{"compound": "GeSi₃", "space_group": "P2/m, #10", "system": "(001) plane strained biaxially by +2.4%, remaining dimensions unchanged", "method": "GGA-PBEsol", "mean distance to the nearest neighbour [Å]": 2.387, "shortest distance from Ge to its first shell of neighbours [Å]": 2.426, "longest distance from Ge to its first shell of neighbours [Å]": 2.468}
{"compound": "zinc-blende HgO", "method": "PBE+D3(BJ)", "mean distance to the nearest neighbour [Å]": 2.281, "lattice constant a [Å]": 5.268, "shortest distance from Hg to another atom [Å]": 2.281}
{"compound": "AuCuSn2", "space_group": "Imm2", "system": "+2% biaxial strain in the (010) plane, other dimensions held", "method": "GGA-PBEsol", "mean distance to the nearest neighbour [Å]": 2.668, "shortest distance from Au to its first shell of neighbours [Å]": 2.627, "longest distance from Au to its first shell of neighbours [Å]": 2.962}
{"compound": "Ga₃InO₆", "space_group": "Cm, #8", "system": "(010) plane strained biaxially by +4.5%, remaining dimensions unchanged", "method": "GGA-PBE", "mean distance to the nearest neighbour [Å]": 1.950, "shortest distance from Ga to its first shell of neighbours [Å]": 1.880, "longest distance from Ga to its first shell of neighbours [Å]": 2.295}
{"compound": "AsCl₅", "space_group": "P2₁/c, #14", "method": "PBE+D3(BJ)", "mean distance to the nearest neighbour [Å]": 2.202, "mean distance from the As site to its 5 nearest neighbours [Å]": 2.207}
{"compound": "ScInN2", "space_group": "Pmm2", "system": "+1.5% biaxial strain in the (001) plane, other dimensions held", "method": "GGA-PBEsol", "mean distance to the nearest neighbour [Å]": 2.270, "shortest distance from N to its first shell of neighbours [Å]": 2.217, "longest distance from N to its first shell of neighbours [Å]": 2.352}
{"compound": "Sn₃ZnO₄", "system": "2D sheet", "method": "GGA-PBE", "mean distance to the nearest neighbour [Å]": 2.114, "height between the outermost atoms [Å]": 2.402, "lattice constant a [Å]": 4.055, "lattice constant b [Å]": 7.438, "mean distance from the Zn site to its 4 nearest neighbours [Å]": 2.025}
{"compound": "SnVSSe₃", "space_group": "Pm, #6", "system": "lattice parameters set to VPtSSe₃ values", "method": "PBE+D3(BJ)", "mean distance to the nearest neighbour [Å]": 2.449, "mean distance from the Sn site to its 6 nearest neighbours [Å]": 2.616}
{"compound": "TaMo5N6", "space_group": "C2/m", "system": "+3% biaxial strain in the (001) plane, other dimensions held", "method": "DFT-LDA", "mean distance to the nearest neighbour [Å]": 2.178, "shortest distance from N to its first shell of neighbours [Å]": 2.166, "longest distance from N to its first shell of neighbours [Å]": 2.234}
{"compound": "B3 BeS", "system": "-3% strain along the [001] axis, no transverse cell relaxation", "method": "GGA-PBE", "mean distance to the nearest neighbour [Å]": 2.091, "shortest distance from Be to its first shell of neighbours [Å]": 2.091, "longest distance from Be to its first shell of neighbours [Å]": 2.091}
{"compound": "MgHg3Zn2S6", "space_group": "P3m1", "system": "-2.25% uniaxial strain along [0001], other dimensions held", "method": "GGA-PBE", "mean distance to the nearest neighbour [Å]": 2.431, "shortest distance from Zn to its first shell of neighbours [Å]": 2.326, "longest distance from Zn to its first shell of neighbours [Å]": 2.433}
{"compound": "NbS₂", "system": "2D sheet", "method": "GGA-PBEsol", "mean distance to the nearest neighbour [Å]": 2.461, "height between the outermost atoms [Å]": 3.114, "lattice constant a [Å]": 3.301, "mean distance from the Nb site to its 6 nearest neighbours [Å]": 2.461}
{"compound": "TaW3C2", "space_group": "P63/mmc", "system": "-2.25% biaxial strain in the (10-10) plane, other dimensions held", "method": "GGA-PBEsol", "mean distance to the nearest neighbour [Å]": 2.208, "shortest distance from C to its first shell of neighbours [Å]": 2.066, "longest distance from C to its first shell of neighbours [Å]": 2.157}
{"compound": "FeNaKF₄", "space_group": "Amm2, #38", "system": "lattice parameters set to KNaMnF₄ values", "method": "GGA-PBEsol", "mean distance to the nearest neighbour [Å]": 2.168, "mean distance from the Fe site to its 6 nearest neighbours [Å]": 2.052}
{"compound": "SnGeTe2", "space_group": "Pmn21", "system": "-2.25% biaxial strain in the (010) plane, other dimensions held", "method": "rVV10", "mean distance to the nearest neighbour [Å]": 2.920, "shortest distance from Te to its first shell of neighbours [Å]": 2.812, "longest distance from Te to its first shell of neighbours [Å]": 3.029}
{"compound": "Ge3Si5", "space_group": "Amm2", "system": "+2% biaxial strain in the (100) plane, other dimensions held", "method": "GGA-PBEsol", "mean distance to the nearest neighbour [Å]": 2.402, "shortest distance from Ge to its first shell of neighbours [Å]": 2.412, "longest distance from Ge to its first shell of neighbours [Å]": 2.474}
{"compound": "Mn₂AsPS₆", "system": "2D sheet, in-plane εxx = εyy = +6%", "method": "r²SCAN", "mean distance to the nearest neighbour [Å]": 2.282, "height between the outermost atoms [Å]": 2.945, "shortest distance from Mn to its first shell of neighbours [Å]": 2.453, "longest distance from Mn to its first shell of neighbours [Å]": 2.735}
{"compound": "FeMn₃Si₄", "space_group": "R3, #146", "system": "[1-100], [0001] shear strain component = +3%", "method": "GGA-PBEsol", "mean distance to the nearest neighbour [Å]": 2.257, "shortest distance from Si to its first shell of neighbours [Å]": 2.243, "longest distance from Si to its first shell of neighbours [Å]": 2.796}
{"compound": "Cu₃Ca₂Ba₂HgO₈", "space_group": "P4/mmm, #123", "system": "(100) plane strained biaxially by +1.5%, remaining dimensions unchanged", "method": "GGA-PBEsol", "mean distance to the nearest neighbour [Å]": 2.111, "shortest distance from Ba to its first shell of neighbours [Å]": 2.732, "longest distance from Ba to its first shell of neighbours [Å]": 2.916}
{"compound": "B4AlSbAs4", "space_group": "Cm", "system": "+1.5% shear strain between [010] and [001]", "method": "GGA-PBE", "mean distance to the nearest neighbour [Å]": 2.141, "shortest distance from B to its first shell of neighbours [Å]": 2.083, "longest distance from B to its first shell of neighbours [Å]": 2.304}
{"compound": "Pb₄SSeTe₂", "space_group": "P3m1, #156", "system": "lattice parameters set to Hg₄SSeTe₂ values", "method": "r²SCAN", "mean distance to the nearest neighbour [Å]": 2.797, "mean distance from the Pb site to its 4 nearest neighbours [Å]": 2.833}
{"compound": "NaO3Br", "space_group": "P213", "system": "on the lattice of NaO3Cl", "method": "GGA-PBEsol", "mean distance to the nearest neighbour [Å]": 1.815, "mean distance from the Br site to its 3 nearest neighbours [Å]": 1.680}
{"compound": "GeHfO₄", "space_group": "P2₁/m, #11", "system": "+3% strain along the [100] axis, no transverse cell relaxation", "method": "GGA-PBEsol", "mean distance to the nearest neighbour [Å]": 1.841, "shortest distance from O to its first shell of neighbours [Å]": 1.749, "longest distance from O to its first shell of neighbours [Å]": 2.133}
{"compound": "Ti₃GeO₈", "space_group": "P2, #3", "system": "lattice parameters set to Sn₃GeO₈ values", "method": "GGA-PBEsol", "mean distance to the nearest neighbour [Å]": 1.920, "mean distance from the Ti site to its 6 nearest neighbours [Å]": 2.044}
{"compound": "CoCuPt", "space_group": "P63/mmc", "system": "on the lattice of CoCuIn", "method": "GGA-PBEsol", "mean distance to the nearest neighbour [Å]": 2.525, "mean distance from the Pt site to its 11 nearest neighbours [Å]": 2.682}
{"compound": "Mo₄SSeTe₆", "system": "2D sheet, in-plane εxx = εyy = +3%", "method": "GGA-PBEsol", "mean distance to the nearest neighbour [Å]": 2.624, "height between the outermost atoms [Å]": 10.13, "shortest distance from Te to its first shell of neighbours [Å]": 2.673, "longest distance from Te to its first shell of neighbours [Å]": 2.856}
{"compound": "In₃AlSc₂N₆", "space_group": "C2/m, #12", "system": "[100], [010] shear strain component = +1.12%", "method": "r²SCAN", "mean distance to the nearest neighbour [Å]": 2.182, "shortest distance from Sc to its first shell of neighbours [Å]": 2.221, "longest distance from Sc to its first shell of neighbours [Å]": 2.265}
{"compound": "Mg₃O₂Se", "space_group": "P-3m1, #164", "system": "lattice parameters set to Mg₃O₂S values", "method": "GGA-PBE", "mean distance to the nearest neighbour [Å]": 2.252, "mean distance from the Se site to its 6 nearest neighbours [Å]": 2.535}
{"compound": "ScNi2", "space_group": "Fd-3m", "system": "+3.6% shear strain between [110] and [001]", "method": "GGA-PBEsol", "mean distance to the nearest neighbour [Å]": 2.517, "shortest distance from Sc to its first shell of neighbours [Å]": 2.780, "longest distance from Sc to its first shell of neighbours [Å]": 2.974}
{"compound": "V2NbN3", "space_group": "P-6", "system": "+2.25% biaxial strain in the (0001) plane, other dimensions held", "method": "r²SCAN", "mean distance to the nearest neighbour [Å]": 1.989, "shortest distance from Nb to its first shell of neighbours [Å]": 2.164, "longest distance from Nb to its first shell of neighbours [Å]": 2.164}
{"compound": "SnO2", "space_group": "P3121", "method": "DFT-LDA", "remark": "doubtful", "mean distance to the nearest neighbour [Å]": 1.947, "mean distance from the Sn site to its 4 nearest neighbours [Å]": 1.956}
{"compound": "Fe₂CdSr₃O₆", "space_group": "C2/m, #12", "system": "(100) plane strained biaxially by +1.6%, remaining dimensions unchanged", "method": "GGA-PBE", "mean distance to the nearest neighbour [Å]": 2.153, "shortest distance from Sr to its first shell of neighbours [Å]": 2.674, "longest distance from Sr to its first shell of neighbours [Å]": 2.793}